Sn2GeSe6 (P-31m) / DFT-LDA / lowest optical phonon at the zone centre (negative if imaginary): 48.40 cm⁻¹
trigonal Sn$_2$GeC$_5$ (P3m1, no. 156) / SevenNet-l3i5 (machine-learned potential) / lowest optical phonon at the zone centre (negative if imaginary): -525.8 cm⁻¹